- arsenopyrite-type RuAsS: PBEsol mean Ru-site bond distance (CN = 7) 2.447 angstrom